Computed values

monoclinic InSn$_{2}$Cl$_{5}$ (P2$_{1}$/c, monoclinic) was studied in hybrid DFT (HSE06), where its theoretical E$_{g}$^dir equals 3.27 eV.

antifluorite Rb$_{2}$Te was studied in DD-r²SCANH with spin-orbit coupling, where its difference between the lowest direct and fundamental band gaps (E$_{dir}$ − E$_{g}$) in DD-r2SCANH equals 0.21 eV.

Within anisotropic Eliashberg theory in PBEsol, tetragonal AuTl$_{2}$ (I4/mcm, tetragonal) is found to have a T$_{c}$ obtained by solving the anisotropic Eliashberg equations of 2.1 K. Experiment gives AuTl2 (I4/mcm) a superconducting temperature of 4.2 K (C16).

Within DFT (r2SCAN), TbK2RbCl6 (R3) is found to have a shear modulus of 6 GPa and a Young's modulus of 16 GPa.

Within r²SCAN, of the electrons alone, at long wavelengths, tetragonal Na$_{2}$MgSiS$_{4}$ (I$\bar{4}$2m, tetragonal) is found to have a refractive index n of 2.051 and a birefringence of 0.097.

Within a learned potential, which relaxed it where DFT didn't, hexagonal LaRhCuH (P$\bar{6}$m2, hexagonal) is found to have a MLFF-relaxed volume of 15.72 Å^3/atom, a MLIP formation energy of the MLIP-relaxed structure of -0.444 eV atom⁻¹ and a MLIP E$_{hull}$ (MLIP-relaxed structure) of 77 meV atom⁻¹.

Within LDA against the same structure, beta-LiAlH$_{4}$ (compare: structure) is found to have a total energy in the local density approximation minus that of the lower structure in the attempt's report of 29 meV atom⁻¹.

tetragonal Pd$_{5}$GaI$_{2}$ (I4/mmm, tetragonal) was studied in PBEsol with the coupling to phonons, where its Sommerfeld coefficient equals 8.43 mJ/(mol K²).

orthorhombic PtBeGe (C222$_{1}$, orthorhombic) was studied in DFT (r2SCAN), where its calculated density equals 10.59 g/cm³, its ΔE vs. competing phases equals 159 meV atom⁻¹ and its DOS(E$_{F}$) equals 0.40 per eV per atom.

CrSCl (I41md) was studied in r²SCAN+rVV10, where its largest atom-resolved magnetic moment equals 2.79 Bohr magnetons, its spontaneous magnetization equals 0.60 T and its ferromagnetic stabilization energy relative to the lowest competing magnetic order equals 36 meV per magnetic atom.

Within r²SCAN+rVV10, trigonal Ba$_{3}$Mn$_{2}$Cd$_{4}$Sb$_{6}$ (P$\bar{3}$m1, trigonal) is found to have a largest atom-resolved magnetic moment of 4.30 Bohr magnetons, a spontaneous magnetization of 0.00 T and a ferromagnetic stabilization energy relative to the lowest competing magnetic order of -176 meV per magnetic atom.

NpS3 (P21/m) was studied in DFT (r2SCAN), where its average volume per atom equals 24.7 Å^3/atom.